Computed values

| Formula | Space group | Case | Theory | Remark | Electron effective mass [electron masses] |
|---|---|---|---|---|---|
| ordered Hf0.75Zr0.25S0.5Se1.5 | Pm, No. 6 | two-dimensional crystal, 1L | DFT (LDA) | doubtful | 0.36 |
| In2Sb4Te9 | Cm, No. 8 | - | r2SCAN+D4 | doubtful: the gap is so narrow that the bands may be inverted | 0.20 |
| magnesium indium telluride (MgIn2Te4) | Ama2, No. 40 | - | WC | - | 0.11 |
| Ba4ZrTa2RuO12 | R-3m, No. 166 | - | BEEF-vdW | - | 0.97 |
| ordered Cs0.5Rb0.5AuS0.5Se0.5 | Pm, No. 6 | - | DFT-PBEsol | doubtful: it relaxed to a cell whose proportions differ from the given one's by over 8% | 0.25 |
| Li2MgZrSe2S2 | P2/m, No. 10 | - | hybrid DFT (HSE06) | - | 0.37 |
| AgInSeTe | Cc | - | DFT (r2SCAN) | - | 0.06 |
| Na9Ag3Sb4O16 | P2 | - | hybrid DFT (HSE06) | - | 0.38 |
| Fr4TlBr5 | I4, No. 79 | - | MS0 | doubtful | 0.83 |
| La2SeF2Cl2 | R-3m | sheet, 2 layers | HISS | - | 0.48 |
| Pt3SeS5 | Cm | sheet, 2 layers | rev-vdW-DF2 | doubtful | 0.36 |
| MgGaAlSe2TeS | P1, No. 1 | - | HLE17 | - | 0.31 |
| CdInPSe | R3m, No. 160 | - | hybrid DFT (HSE06) | - | 0.09 |
| aluminum arsenate (AlAsO4) | Cmmm, No. 65 | - | vdW-DF-cx | - | 0.30 |
| ordered W0.5Mo0.5S1.5Se0.5 | C2/m, No. 12 | two-dimensional crystal, N = 3 layers | r2SCAN+D3(BJ) | - | 0.48 |
| BiGaO3 | R-3, No. 148 | - | DFT (r2SCAN) | - | 0.93 |
| RbAuS2 | Cmcm, No. 63 | - | DFT-PBEsol | - | 0.60 |
| Mg2TaN3 | C2/m, No. 12 | - | HISS+SOC | - | 0.40 |
| Zn3Al3As2PS3 | Cm | - | mTASK | - | 0.26 |
| GaAl4As2Sb3 | Cm | - | DFT (r2SCAN) | - | 0.36 |
| ordered W0.5Mo0.5SSe | Pmc2_1, No. 26 | two-dimensional crystal, N = 2 layers | r2SCAN+rVV10 | doubtful | 0.64 |
| ZrS2 | R-3m | - | HISS | - | 0.51 |
| ScInS3 | P2_1/m, No. 11 | two-dimensional crystal, 1L | rVV10 | - | 0.59 |
| MgZn2SSe2 | I-4m2, No. 119 | - | HSE03 | - | 0.18 |
| CdZn3Se2Te2 | Cm | - | r2SCAN+D3(BJ) | - | 0.13 |
| K2CdGeSe3S | Cm | - | DFT-PBEsol | - | 0.47 |
| ordered GaTe0.25S0.75 | Cm, No. 8 | - | TASK | - | 0.41 |
| ordered Cd0.4Hg0.4Zn0.2Te | I-4m2, No. 119 | - | r2SCAN+D3(BJ)-ATM | - | 0.04 |
| ScClI2 | C2/m, No. 12 | - | BEEF-vdW | doubtful | 1.63 |
| Sb2SnSe5 | P1, No. 1 | - | MS-B86bl | - | 0.98 |
| Ba7SrS8 | P-6m2 | - | DFT (r2SCAN) | - | 0.59 |
| SrTl2O2 | R-3m, No. 166 | - | DFT (LDA) | - | 0.24 |